{"formula": "BeZnTe2", "sg": "Pm", "case": "Pm order with 50% unlike pairs", "xc": "DFT-HSE06", "remark": "doubtful: it includes the strain energy of another functional's geometry", "relative energy vs. Pna21 ordering [meV atom⁻¹]": 13.57}
{"formula": "ordered Cd0.5Hg0.5S", "sg": "Cm", "xc": "r2SCAN+SOC", "remark": "doubtful: it includes the strain energy of another functional's geometry", "relative energy vs. Pna21 ordering [meV atom⁻¹]": -0.661}
{"formula": "BeSiN2", "sg": "P3m1", "xc": "DFT-PBEsol", "relative energy vs. Pna21 ordering [meV atom⁻¹]": 167.7}
{"formula": "AgInTe2", "sg": "Pca2_1", "xc": "DFT (LDA)", "relative energy vs. Pna21 ordering [meV atom⁻¹]": 56.85}